Computed values

cubic NbNiRhIn (F-43m, No. 216)
functional: DFT (r2SCAN)
log moment slope with log volume: 1.35
hydrostatic bulk modulus: 191 GPa